| compound | symmetry | case | method | remark | result |
|---|---|---|---|---|---|
| niobium carbide | Fm-3m | Mg diffusion by exchange with a vacancy, Nb sublattice, paired with V_Nb, rich limits at the elemental references or the onset of spontaneous vacancy formation, other compounds not considered | DFT-r2SCAN | this method missed its lab check; diffusion in real samples may be far faster | diffusion activation energy at the equilibrium vacancy concentration under Nb-rich conditions 8.15 eV; diffusion activation energy at the equilibrium vacancy concentration under C-rich conditions 8.08 eV |
| TiN(111)/orthorhombic Hf0.5Zr0.5O2/TiN(111) stack | - | Ti atom (bonded to 2 O at 1.97 to 2.16 Å, 2 N at 1.99 to 2.05 Å and 1 F at 2.22 Å; bonded to the added F; in the electrode's outer plane that the polarization points towards) at F on O's site (1.1 Å outside the electrode's outer plane that the polarization points towards) in a stack | PBEsol ΔSCF on r²SCAN geometries | atoms' shifts narrowly missed their lab check; one small model of the interface; includes a wider rearrangement of the stack; atoms move off their sites; the stack's own moments are left out | Ti 2p BE shift vs. the same atom without the defect -0.39 eV; Ti 2p ΔBE, initial-state part (with defect minus without, same atom) -0.42 eV; final-state relaxation contribution to the Ti 2p BE shift vs. the same atom with no defect 0.03 eV |
| amorphous InGaZnO_x (In/Ga/Zn molar ratio 1/3/6) | - | Zn atom (bonded to 4 O and 1 H; to 5 O without the defect; 1.87 Å from the defect) at an O vacancy holding one H (charge -1; as H on metal; the missing O was bonded to 2 Ga and 2 Zn; nearest metals Zn at 1.8 Å, Zn at 2.2 Å, Ga at 2.7 Å, Ga at 3.1 Å and Ga at 3.4 Å) | LAK on r²SCAN geometries | such values missed their lab check; a learned potential made the glass; it may ionize in a larger cell; metals trap two of the electrons, and in HSE06 such forms are almost never as stable as charge +1; the sign means little, as η is near 1 | ⁶⁷Zn C_Q -14.6 MHz |
| SiH3N(CH3)2* → SiH2N(CH3)2* + H* on F-precovered, Si-terminated TaSi2(10-12) (15.7 F/nm²) | - | surface cell area 1.53 nm² | rev-vdW-DF2 | this method missed its lab check on clean surfaces' barriers; the layer has a lower arrangement that the search missed; the barrier may be too high, as the path starts above the reactants' lowest state; the surface itself rearranges; counts from the reactant's rearranged layer; the top may be too high, as its layer is in a higher form than the reactant's; the search may have missed a lower arrangement of the layer; may include a further rebuilding of the surface; it binds differently on the clean surface | transition-state energy relative to that on the clean surface, both referenced to the gas phase 1.65 eV |
| bare h-La2O3(0001) | - | O atom (in C5H7O2; bonded to C, and to 2 La of the surface) of reacted acetylacetone (enol) (split into C5H7O2 (on La) and H (on O)), coverage = 0.83/nm2 | PBEsol ΔSCF on r²SCAN+rVV10 geometries | its lab check passed, but had no case like this; other products may be lower; a little less sure, as it converged slowly | binding energy Eb of the oxygen 1s level with respect to the vacuum level of the surface without adsorbates (calibrated to one measured line) 536.19 eV |
| Zn+W co-substituted GaN in the zinc blende structure (cation site fractions: Zn 12.5%, W 4.17%) | - | σ = 0, single SQS configuration, Ga40Zn6W2N48 | r²SCAN+rVV10 | - | V/N_cation 23.05 Å³ |
| solid Bi(C9H18NSe2)3 (C9H18NSe2 has SMILES CCCCN(CCCC)C(=[Se])[Se-]) | - | P-1 molecular crystal, primitive cell of 4 formula units, disorder represented by an ordered model | rev-vdW-DF2 | - | D_calc 1.983 g/cm³ |
| polar orthorhombic (Pca21) ZrO2 with La on 12.5% of the cation sites and compensating vacancies on 3.12% of the O sites | - | epitaxial constraint: polar phase (001), biaxial strain +2%, orientation of lowest energy for this phase, 1 SQS, Zr28La4O62 | DFT-r2SCAN | not checked against measurements; the best-oriented polar phase is strongly distorted | theoretical band gap (counting any defect levels) 4.20 eV |
| the aqueous oxidation of the Ge-Ge bond of GeH2(GeH3)-GeH3 (a cluster model of germanium) by H2O2 | - | 3 further explicit waters, etchant at 1 mol/L, one-step oxidation | ωB97M-V/SMD//B3LYP-D4 | this method missed its lab check | ΔGTS relative to separated reactants, 2 Ge-O bond formations, Ge-Ge scission and O-O scission, 25 °C 177.0 kJ/mol |
| nickel disilicide | Fm-3m | unsupported (111) film with a thickness of 1.86 nm, made, [1-21] transport at 300 K, 18 atomic layers, two Si-terminated surfaces with an as-cut outer Si–Ni interlayer distance of 0.78 Å | RPBE on rescaled r²SCAN geometries | not checked against measurements | electrical conductivity normalized to the bulk value for the same constant relaxation time 0.546 |
| bixbyite In2O3 | Ia-3 | Ga on In's site next to Ga on In's site, charge +1, spin 1/2, on the In site with 6 O at a mean 2.18 Å and the In site with 6 O at a mean 2.19 Å, about C1 symmetry, nucleus: In with 6 O at 2.12 to 2.31 Å, 2.31 Å from the atom with the most spin | PBEsol on HSE06 geometries | - | ¹¹⁵In nuclear quadrupole coupling constant 143 MHz; net unpaired spin inside the atomic Voronoi polyhedron -0.004 electrons |
| gallium phosphide | - | Be substitutional on Ga (Be_Ga), charge -1, atom: P with 1 Be at 2.21 Å and 3 Ga at 2.35 Å, 2.2 Å from the defect | PBEsol ΔSCF on r²SCAN geometries | such values missed their lab check, which had only other elements; one k-point can split like atoms by about 0.3 eV | P 2p core-level shift relative to the perfect crystal -0.51 eV |
| amorphous In-Zn-O with In:Zn = 2:1 | - | O atom (bonded to 4 In; 3.46 Å from the defect) (the higher in shift of 2 such) at an O vacancy (charge 0; the missing O was bonded to 2 In and 1 Zn; nearest metals In at 1.5 Å, In at 1.9 Å, Zn at 2.1 Å, Zn at 3.6 Å and In at 3.6 Å) | DFT-r2SCAN | not checked against measurements; a learned potential made the glass; includes a lasting rearrangement of the glass; with the core hole its sign may differ | initial-state oxygen 1s core-electron binding energy minus its mean value in the film without defects 0.38 eV; initial-state contribution to the O 1s binding energy shift, referenced to the same atom with no defect present -0.10 eV |
| amorphous In-Ga oxide (In:Ga = 2:1) | - | Ga atom (bonded to 5 O at 1.84 to 2.05 Å), defect-free, quenched sample 4 | HSE06 on r²SCAN geometries | such values missed their lab check; a learned potential made the glass | ⁷¹Ga quadrupole coupling constant (C_Q) 15.5 MHz |
| β-Ga2O3 | C2/m | Ca on Ga's site next to Hf on Ga's site, charge +1, spin 1/2, on the Ga site with 6 O at a mean 2.00 Å and the Ga site with 6 O at a mean 2.00 Å, about C1 symmetry, nucleus: Ca with 6 O at 2.15 to 2.31 Å, part of the defect, 2.29 Å from the atom with the most spin | r²SCAN on HSE06 geometries | the isotropic part lacks core polarization | a_iso for calcium-43 2.76 MHz; anisotropic ⁴³Ca hyperfine constant b (A∥ = a + 2b) -0.29 MHz |
| additional bismuth atom in the amorphous Cu50Ta50 matrix | - | relaxed from the largest voids, site-averaged | PBEsol on r²SCAN geometries | not checked against measurements; a learned potential made the glass; other atoms move most in some hops | saddle-point energy of the lowest-barrier hop relative to bulk Bi 2.68 eV |
| reaction Al(CH3CH(CH2)CH3)(hfac)* → Al(hfac)* + CH3CH(CH2)CH3* on Al/Cu-terminated η2-CuAl(001) (axes b < c < a) | - | hfac: hexafluoroacetylacetonate | harmonic transition-state theory on RPBE//rev-vdW-DF2 | - | log10 of the forward rate coefficient in s⁻¹ at 200 °C -7.0; log10 of the forward rate coefficient in s⁻¹ at 300 °C -3.5; log10 of the forward rate coefficient in s⁻¹ at 400 °C -1.0; log10 of the reverse rate constant in s⁻¹ at 300 °C, per site at unit coverages 1.5 |
| trimolybdenum silicide | Pm-3n | Sb substitutional on Si (Sb_Si), element-rich limits at μi = μi(pure element) or where a vacancy formation energy reaches zero, other compounds neglected | optB86b-vdW on r²SCAN geometries | not checked against measurements | heat of solution of bulk antimony at the Mo-rich limit 0.68 eV; heat of solution of bulk antimony at the Si-rich limit 1.90 eV |
| germanium | - | P-P pair (P_Ge–P_Ge), N↑ − N↓ equivalent to 1 μB at q = +1 and 0 μB at q = 0 | HSE06 + one-dimensional multiphonon theory | the pair isn't bound at some charges; from an extrapolated curve; other routes probably dominate; such values missed their lab check badly, and real capture can be far faster | direct multiphonon-emission cross section for conduction-band electron capture at 300 K, q = +1 6.9e-15 cm²; direct multiphonon-emission cross section for conduction-band electron capture at 150 K, q = +1 1.2e-15 cm²; direct multiphonon-emission cross section for conduction-band electron capture at 450 K, q = +1 1.2e-14 cm²; direct multiphonon rate coefficient for electron capture at T = 300 K into the defect with initial charge q = +1 1.7e-07 cm³/s; thermal activation energy of σn near 300 K, electron capture at q = +1 0.05 eV |
| solid SrF2 | Fm-3m | etch reaction SrF2(s) + 2 CO(g) → SrF2(CO)2(g) | ωB97M-V//r²SCAN+rVV10 | only r2SCAN+rVV10 has a lab check's verdict | energy change of the overall reaction per etched atom 4.09 eV |
| θ-alumina | - | F-F pair (F_O–F_O), charge +1, spin 1/2, on the O site with 3 Al at a mean 1.83 Å and the O site with 3 Al at a mean 1.79 Å, about C1 symmetry, nucleus: F with 3 Al at 1.85 to 2.12 Å, part of the defect, 1.85 Å from the atom with the most spin | r²SCAN on HSE06 geometries | this charge is never the stable one | net unpaired spin inside the atomic Voronoi polyhedron 0.063 electrons |
| OH-terminated α-cristobalite SiO2(101) with 4.9 single Si-OH groups per nm² | - | band of the antisymmetric Mo-Cl stretch of Cl bonded to Mo (one mode per cell) at the reacting site after the step O-MoCl4* + N2H4 → O-MoCl3(NHNH2)* + HCl (earlier: MoCl5 binds at O-H and loses Cl as HCl), cell area 1.6 nm² | DFT-PBEsol | the product may have lower forms | mean bond length ⟨r⟩ of the stretching bonds 2.246 Å |
| amorphous In-Ga-Zn oxide (In:Ga:Zn = 1:3:2) | - | O atom (bonded to 1 Ga and 2 Zn at 1.85 to 1.91 Å), defect-free, quenched sample 6 | DFT-r2SCAN | such values missed their lab check; a learned potential made the glass | oxygen-17 quadrupolar coupling C_Q -3.47 MHz; electric-field-gradient (EFG) asymmetry η 0.61 |
| Ru(0001)/w-AlN(0001)/Ru(0001) junction in short circuit | - | 8 cation planes thick, hcp Ru strained to fit the film, abrupt single-domain model, with 1/3 N added for each outermost cation at its top interface, polarized away from the top interface | TASK on r²SCAN+rVV10 geometries | not checked against measurements | out-of-plane electric field in the film (negative when opposite to the polarization) 4.2 MV/cm |